Calculated properties

When ZrRuCo4 [F-43m] is calculated with SevenNet-0 (machine-learned potential), the shear modulus (Hill average) is 53.25 GPa, the Young's modulus (Hill average) is 145.6 GPa, the elastic constant C11 is 243.7 GPa, the elastic constant C12 is 151.8 GPa, the elastic constant C44 is 58.75 GPa and the Poisson's ratio (Hill average) is 0.367.
When silver(I) selenide (Ag₂Se) [Pn3̄m, #224] is calculated with SOGGA11, the shear modulus (Hill average) is 7.08 GPa, the Young's modulus (Hill average) is 19.22 GPa, the elastic constant C11 is 28.71 GPa, the elastic constant C12 is 19.27 GPa and the elastic constant C44 is 9.30 GPa.
When CeBiO₂Te [P2₁/m, #11] is calculated with MACE-MPA-0 (machine-learned potential), the shear modulus (Hill average) is 16.54 GPa, the Young's modulus (Hill average) is 42.11 GPa, the Poisson's ratio (Hill average) is 0.273, the longitudinal speed of sound in a polycrystal is 2.748 km/s, the transverse speed of sound in a polycrystal is 1.535 km/s and the elastic Debye temperature is 176.2 K.
When Ba₂Ag₂ZnO₂Te₂ [I4/mmm, #139] is calculated with SevenNet-0+D3(BJ) (machine-learned potential), the shear modulus (Hill average) is 22.17 GPa, the Young's modulus (Hill average) is 58.85 GPa, the elastic constant C11 is 86.58 GPa, the elastic constant C12 is 58.93 GPa, the elastic constant C13 is 43.26 GPa and the elastic constant C33 is 63.03 GPa.
We ran SevenNet-l3i5 (machine-learned potential) on Ni₇Si [Fm3̄m, #225] and found that its shear modulus (Hill average) is 76.31 GPa, its Young's modulus (Hill average) is 200.9 GPa, its elastic constant C11 is 242.3 GPa, its elastic constant C12 is 152.8 GPa, its elastic constant C44 is 109.1 GPa and its Poisson's ratio (Hill average) is 0.317.
We ran HSE06 on BaRh₃Zn₂ [P6/mmm, #191] and found that its shear modulus (Hill average) is 48.43 GPa, its Young's modulus (Hill average) is 127.1 GPa, its elastic constant C11 is 164.7 GPa, its elastic constant C12 is 76.69 GPa, its elastic constant C13 is 82.98 GPa and its elastic constant C33 is 204.6 GPa.
When Cd₆SSeTe₄ [Cm, #8] is calculated with MACE-MPA-0 (machine-learned potential), the shear modulus (Hill average) is 8.84 GPa, the Young's modulus (Hill average) is 23.43 GPa, the Poisson's ratio (Hill average) is 0.325, the longitudinal speed of sound in a polycrystal is 2.579 km/s, the transverse speed of sound in a polycrystal is 1.313 km/s and the elastic Debye temperature is 134.0 K.
We ran GFN1-xTB (tight binding) on Cu7Sn [Fm-3m] and found that its shear modulus (Hill average) is 31.08 GPa, its Young's modulus (Hill average) is 84.48 GPa, its elastic constant C11 is 122.5 GPa, its elastic constant C12 is 88.47 GPa, its elastic constant C44 is 46.50 GPa and its Poisson's ratio (Hill average) is 0.359.